Simulation summary

Crystal & Space group & Case & Theory & Remark & Result & experimental value \\
\hline
Mg4Ge3Se5Te2 & R3m, no. 160 & -3% biaxial (0001) strain at constant perpendicular cell length & mBEEF & - & harmonic mean of the directional hole effective masses 0.844 m_e & - \\
LiCdAlTe3 & Cm, no. 8 & - & MVS & doubtful & harmonic mean of the directional hole effective masses 0.855 m_e & - \\
COTe & R3m, no. 160 & - & optB88-vdW & - & harmonic mean of the directional hole effective masses 1.486 m_e & - \\
hexagonal WO3 & P6/mmm, no. 191 & - & HSE06 hybrid DFT & doubtful & harmonic mean of the directional hole effective masses 1.738 m_e & - \\
La2Te2S & R-3m & +3% biaxial strain in the (0001) plane & r2SCAN+D3(BJ) & - & harmonic mean of the directional hole effective masses 1.329 m_e; strain energy per atom 11.64 meV atom⁻¹; mean in-plane stress (negative in compression) 1.724 GPa & - \\
Cu2GaAlO4 & P-3m1, no. 164 & biaxially strained by +0.8% in the (0001) plane & DFT (PBEsol) & doubtful: two programs disagree under PBEsol & harmonic mean of the directional hole effective masses 3.900 m_e & - \\
Hf2FePtSb2 & I-42d, no. 122 & - & HSE06 hybrid DFT & doubtful & harmonic mean of the directional hole effective masses 1.027 m_e & - \\
MgNbFeAl & F-43m & - & N12 & doubtful & harmonic mean of the directional hole effective masses 0.578 m_e & - \\
KLi2AcBi2 & P-3m1, no. 164 & - & TASK & - & harmonic mean of the directional hole effective masses 0.311 m_e & - \\
Cu2HgSiTe4 & Pmn2_1, no. 31 & - & r2SCAN meta-GGA & - & harmonic mean of the directional hole effective masses 0.195 m_e & - \\
Ca3HfTiMnO9 & P3m1, no. 156 & - & r2SCAN meta-GGA & - & harmonic mean of the directional hole effective masses 1.251 m_e; largest on-site spin moment 2.746 Bohr magnetons & - \\
ordered Cs0.75K0.25F & R3m, no. 160 & - & DFT (PBEsol) & doubtful & harmonic mean of the directional hole effective masses 1.752 m_e & - \\
Se2O & C2, no. 5 & - & DFT-LDA & - & harmonic mean of the directional hole effective masses 1.076 m_e & - \\
Rb2TeCl4Br2 & I4/mmm, no. 139 & uniaxially strained by -1.6% along [110] & r2SCAN meta-GGA & - & harmonic mean of the directional hole effective masses 1.360 m_e; strain energy per atom 0.457 meV atom⁻¹; σ (uniaxial, tension positive) -0.233 GPa & - \\
α-As2Te3 & C2/m, no. 12 & uniaxially strained by +1% along [001] & r2SCAN+D3(BJ) & doubtful & harmonic mean of the directional hole effective masses 0.161 m_e & unstrained As2Te3 (C2/m): hole mass = 0.5 m_e \\
C8H18As2O4 & C2/m, no. 12 & - & r2SCAN+D3(BJ) & doubtful & harmonic mean of the directional hole effective masses 4.103 m_e & - \\
ZrTiO4 & I41md & - & revTPSS & - & harmonic mean of the directional hole effective masses 2.059 m_e & - \\
PtSeO4 & Cmcm & - & r2SCAN meta-GGA & doubtful & harmonic mean of the directional hole effective masses 2.472 m_e & - \\
ordered Mg0.25Zn0.75Te & P-4m2, no. 115 & - & DFT (PBEsol) & - & harmonic mean of the directional hole effective masses 0.233 m_e; shear modulus (VRH average) 19.42 GPa; Hill Young's modulus E_H 51.13 GPa; second-order elastic constant C11 78.32 GPa; second-order elastic constant C12 22.39 GPa & - \\
rhombohedral BiFeO3 & - & +5.4% [1-100]/[11-20] shear strain & HSE06 hybrid DFT & doubtful & harmonic mean of the directional hole effective masses 1.795 m_e & - \\
Hf2Pt2GaBi & P-4m2, no. 115 & - & DFT (PBEsol) & - & harmonic mean of the directional hole effective masses 0.419 m_e; shear modulus (VRH average) 59.43 GPa; Hill Young's modulus E_H 157.2 GPa; second-order elastic constant C11 235.6 GPa; second-order elastic constant C12 91.17 GPa & - \\
MgPb3Se2Te2 & R3m, no. 160 & biaxially strained by -1% in the (10-10) plane & DFT (PBEsol) & - & harmonic mean of the directional hole effective masses 0.138 m_e; strain energy per atom 1.450 meV atom⁻¹; mean in-plane stress (negative in compression) -0.797 GPa & - \\
CdZn4S2Se3 & Imm2, no. 44 & biaxially strained by -1% in the (100) plane & PBEsol+D3(BJ) & - & harmonic mean of the directional hole effective masses 0.294 m_e; strain energy per atom 1.540 meV atom⁻¹; mean in-plane stress (negative in compression) -1.177 GPa & - \\
CuFeBr2I2 & P1, no. 1 & biaxially strained by -1% in the (010) plane & r2SCAN meta-GGA & doubtful & harmonic mean of the directional hole effective masses 1.833 m_e & - \\